At the r²SCAN with a full core hole level, an O atom (neighbours Ga at 1.83 Å (which has 4 O), Zn at 2.05 Å (5 O), Zn at 2.20 Å (5 O), In at 2.27 Å (6 O); 3.55 Å from the defect) at an O vacancy (charge +2; the missing O was bonded to 1 In, 2 Ga and 1 Zn; nearest metals In at 2.4 Å, Ga at 2.5 Å, Zn at 2.5 Å, Ga at 2.7 Å and Ga at 3.3 Å) in amorphous InGaZnO4 of low density (5.53 g/cm³) (remark: such values missed their lab check; a learned potential made the glass) shows an oxygen K-edge absorption threshold shift ΔE relative to the same atom in the absence of the defect of -0.10 eV and a defect-induced shift of the same atom's O K-edge absorption centroid of 0.05 eV.